Computed values

We ran r²SCAN on BiCl4Zn [P4/nnc] and found that its compression modulus is 10 GPa.
When SmCu(CN2)2 [Pbcn] is calculated with r²SCAN (remark: 4f moments left out), the net magnetic moment μ is 0.00 μB per atom.
We ran r²SCAN on V_O^× in HfIr3La4O14 [R-3m] (under oxygen-rich conditions) and found that its defect formation enthalpy ΔH_f is 4.01 eV.
When LuO4Y [Cm] is calculated with r²SCAN, the density is 7.26 g/cm^3, the ΔE vs. competing phases is 17 meV/atom and the cohesive energy of the solid is 6.51 eV atom⁻¹.
When Ir2Mo6N3Os7 [Pmm2] is calculated with r²SCAN, the density is 16.62 g/cm^3, the ΔE vs. competing phases is 33 meV/atom, the cohesive energy of the solid is 6.89 eV atom⁻¹ and the electronic DOS g(E_F) is 0.40 per eV per atom.
When F32GeMg3Zn12 [C2] is calculated with r²SCAN+rVV10, the self-trapping energy E_ST of a hole is 1.73 eV and the single-particle level of the hole polaron measured from the VBM is 3.28 eV.
When N7Ti8 [P4332] is calculated with PBEsol, the calculated E_gap is 0.00 eV.
We ran r²SCAN on Nb4Al4Si4C11 [P3m1] and found that its shear modulus G is 172 GPa and its E-modulus is 413 GPa.
When Ga6MoTi [Cmmm] is calculated with r²SCAN, the atomic volume is 15.1 Å^3/atom.
We ran r²SCAN+rVV10 on Cd14SnTe16 [I-42m] and found that its E_f is -0.45 eV atom⁻¹.
We ran HSE06 on hexagonal Si2W and found that its calculated direct band gap is 1.15 eV, its density is 10.00 g/cm^3 and its ΔE vs. competing phases is 72 meV/atom. In experiments on it, the density is 10.12 g/cm³ (CrSi2 type (C40), X-ray density).
We ran r²SCAN+rVV10 on Ge2N2O [Imm2] and found that its shear modulus G is 57 GPa and its E-modulus is 139 GPa.